Simulation summary

Crystal  Space group  System  Theory  Remark  ΔE_f [eV]
trigonal vanadium(II) bromide  P-3m1, #164  neutral He in an interstitial position, supercell size: 27 atoms, chemical potential limit: V-rich  r²SCAN+rVV10  not the ground state  0.36
K4PbF6  R-3c  neutral Pb vacancy, 44-atom cell, from the pure elements  r²SCAN  -  3.78
trigonal FeCoAl  P3m1, #156  neutral Fe antisite on the Co site (14-fold site), 36 atoms per supercell, pure elements as reference  r²SCAN  -  0.45
Ru3Pd2Ni3Ge8  Pm  neutral Ge-on-Ni antisite (site 2 of 3), 32-atom cell, from the pure elements  r²SCAN+rVV10  -  2.57
IrCo14Pt  P4/mmm  neutral Co vacancy (site 2 of 5), 32-atom cell, from the pure elements  PBEsol  -  2.08
Sn3SiGe4  Amm2  neutral Si-on-Ge antisite (site 2 of 3), 32-atom cell, from the pure elements  LAK  doubtful: it includes the strain energy of another functional's geometry  0.09
orthorhombic Zr2PdSi2  Immm, #71  neutral vacant Si site, 35 atoms per supercell, pure elements as reference  r²SCAN  -  2.87
trigonal HfSn2Se6  P-3m1, #164  neutral Se antisite on the Sn site, 36 atoms per supercell, pure elements as reference  LDA  doubtful: it includes the strain energy of another functional's geometry  1.51
monoclinic ordered Sn0.25Si0.75  Pm, #6  neutral vacant Sn site (site 1 of 3), supercell size: 24 atoms, chemical potential limit: Si-rich  r²SCAN  -  1.42
tetragonal MnPd12Au3  P4/mmm, #123  neutral Pd antisite on the Au site (site 1 of 2), 32 atoms per supercell, pure elements as reference  r²SCAN  -  0.29
monoclinic Sc3Hf2ZrN6  C2/m, #12  neutral Sc antisite on the Hf site, 36 atoms per supercell, pure elements as reference  PBEsol  -  -0.44
Ir2RhNiAl4  P4mm  neutral Al vacancy (next to 6 Al, 4 Ir and 4 Ni), 32-atom cell, from the pure elements  HSE06  doubtful: it includes the strain energy of another functional's geometry  2.39
orthorhombic TlGeI3  Pnma, #62  neutral vacant Ge site, 40 atoms per supercell, pure elements as reference  r²SCAN  -  1.73
Cr2FeGaN  P4/mmm  neutral Fe-on-Cr antisite, 30-atom cell, from the pure elements  r²SCAN  doubtful: the cell may not be fully relaxed  0.26
rhombohedral Na2SrSnI6  R3, #146  neutral vacant Sr site, 40 atoms per supercell, pure elements as reference  revTPSS  doubtful: it includes the strain energy of another functional's geometry  6.04
Hf2TiSe4Te2  -  neutral Se vacancy (site 2 of 4) in a sheet, 27-atom cell, from the pure elements  PBEsol  -  2.84
Rb3BiF6  R3  neutral F vacancy (site 2 of 2), 30-atom cell, from the pure elements  r²SCAN  -  5.21
Sn5Ge3Si4  P1  neutral Ge vacancy (next to 1 Ge, 2 Si and 1 Sn), 24-atom cell, from the pure elements  PET-OMAD-S (machine-learned potential)  -  1.34
orthorhombic Lu5Si3O  Fmmm, #69  neutral vacant O site, 36 atoms per supercell, pure elements as reference  MACE-MPA-0 (machine-learned potential)  -  6.48
tetragonal CaLaZn  I4mm, #107  neutral La antisite on the Ca site, 27 atoms per supercell, pure elements as reference  PBEsol  -  0.02
orthorhombic ordered Cd0.125Zn0.875O  Pmm2, #25  neutral vacant O site (site 2 of 5), 32 atoms per supercell, pure elements as reference  r²SCAN+D3(BJ)-ATM  -  4.19
rhombohedral Ag2CoSn3Se8  R-3m, #166  neutral vacant Sn site, 28 atoms per supercell, pure elements as reference  LDA  doubtful: it includes the strain energy of another functional's geometry  3.04
monoclinic ScRh6Ga5  C2/m, #12  neutral vacant Rh site (next to 7 Ga, 6 Rh and 1 Sc), 36 atoms per supercell, pure elements as reference  HSE06  doubtful: it includes the strain energy of another functional's geometry  1.93
trigonal Nb2MoAlC2  P3m1, #156  neutral vacant Mo site (3-fold site), 48 atoms per supercell, pure elements as reference  r²SCAN  -  1.16